Task: estimate the MS-PBEl result for Hf1 S10 Ti4 [P3̄m1, trigonal] ((0001) in-plane biaxial strain of +1.5%).
Answer: theoretical smallest direct gap 0.611 eV

Task: estimate the WC result for C3 Y4 [I4̄3d, cubic].
Answer: theoretical smallest direct gap 0.449 eV